DFT results

Formula & System & Method & Remark & Result \\
\hline
*MoO2(C2H5)Br → *MoO2(C2H4)Br + *H over Mo(110) & - & harmonic transition-state theory on rev-vdW-DF2 & this method missed its lab check on barriers & log10 of the forward rate constant in s⁻¹ (200 °C) 8.0; log10 of the forward rate constant in s⁻¹ (300 °C) 8.8; log10 of the forward rate constant in s⁻¹ (400 °C) 9.4; log10 of the backward rate constant in s⁻¹ (300 °C, per site at unit coverages) 2.7 \\
CNH2* → CNH* + H* on the Si-terminated NbSi2(10-12) surface & - & harmonic transition-state theory on optB88-vdW//rev-vdW-DF2 & the same calculation in rev-vdW-DF2 missed its lab check on barriers; the surface itself rearranges & log10 of the forward rate constant in s⁻¹ (200 °C) 4.5; log10 of the forward rate constant in s⁻¹ (300 °C) 6.1; log10 of the forward rate constant in s⁻¹ (400 °C) 7.2; log10 of the backward rate constant in s⁻¹ (300 °C, per site at unit coverages) 1.4 \\
CH2C* → CH2* + C* on Rh(111) & - & harmonic transition-state theory on r²SCAN+rVV10//rev-vdW-DF2 & the same calculation in rev-vdW-DF2 missed its lab check on barriers; the slab's lower magnetic state isn't used & log10 of the forward rate constant in s⁻¹ (200 °C) -2.9; log10 of the forward rate constant in s⁻¹ (300 °C) -0.1; log10 of the forward rate constant in s⁻¹ (400 °C) 1.9; log10 of the backward rate constant in s⁻¹ (300 °C, per site at unit coverages) 1.8 \\
Ru(CH2CHCHCH2)(CO)3* → Ru(CO)3* + CH2CHCHCH2* on Ru(0001) & - & harmonic transition-state theory on rev-vdW-DF2 & this method missed its lab check on barriers & log10 of the forward rate constant in s⁻¹ (200 °C) 9.9; log10 of the forward rate constant in s⁻¹ (300 °C) 10.5; log10 of the forward rate constant in s⁻¹ (400 °C) 10.9; log10 of the backward rate constant in s⁻¹ (300 °C, per site at unit coverages) 8.8; log10 of the reaction probability per collision from the gas (300 °C) 0.0 \\
surface dissociation step C2H2* + * → CHC* + H* on Co/Si-terminated CoSi(100) & - & harmonic transition-state theory on rev-vdW-DF2 & this method missed its lab check on barriers & log10 of the forward rate constant in s⁻¹ (200 °C) 6.2; log10 of the forward rate constant in s⁻¹ (300 °C) 7.5; log10 of the forward rate constant in s⁻¹ (400 °C) 8.4; log10 of the backward rate constant in s⁻¹ (300 °C, per site at unit coverages) 10.9; log10 of the reaction probability per collision from the gas (300 °C) 0.0 \\
reaction Cu(acac)* + H* → Cu* + Hacac* on Cu(111) & Hacac: acetylacetone (enol), acac: acetylacetonate & harmonic transition-state theory on RPBE//rev-vdW-DF2 & the saddle is only one stage's, and another may be higher; DFT didn't follow the whole path & log10 of the forward rate constant in s⁻¹ (200 °C, per site at unit coverages) 0.8; log10 of the forward rate constant in s⁻¹ (300 °C, per site at unit coverages) 3.1; log10 of the forward rate constant in s⁻¹ (400 °C, per site at unit coverages) 4.6; log10 of the backward rate constant in s⁻¹ (300 °C, per site at unit coverages) 7.6 \\
surface reaction SiClI* → SiI* + Cl* on the Ni-terminated δ-Ni2Si(100) surface (axes b < a < c) & - & harmonic transition-state theory on optB88-vdW//rev-vdW-DF2 & the same calculation in rev-vdW-DF2 missed its lab check on barriers; an adsorbate has partly split & log10 of the forward rate constant in s⁻¹ (200 °C) 4.9; log10 of the forward rate constant in s⁻¹ (300 °C) 6.2; log10 of the forward rate constant in s⁻¹ (400 °C) 7.1 \\
the reaction CH3NCH2* → CH2NCH2* + H* on Si-terminated tetragonal MoSi2(112) & - & harmonic transition-state theory on r²SCAN+rVV10//rev-vdW-DF2 & the same calculation in rev-vdW-DF2 missed its lab check on barriers & log10 of the forward rate constant in s⁻¹ (200 °C) 5.8; log10 of the forward rate constant in s⁻¹ (300 °C) 7.0; log10 of the forward rate constant in s⁻¹ (400 °C) 7.9; log10 of the backward rate constant in s⁻¹ (300 °C, per site at unit coverages) 2.2; log10 of the reaction probability per collision from the gas (300 °C) 0.0 \\